| Formula | Case | Method | Remark | C_Q(⁶⁷Zn) [MHz] |
|---|---|---|---|---|
| amorphous In-Ga-Zn oxide (In:Ga:Zn = 1:3:2) | Zn atom (bonded to 4 O at 1.87 to 2.03 Å), defect-free, quenched sample 5 | r2SCAN with semicore states | such values missed their lab check; a learned potential made the glass | -17.4 |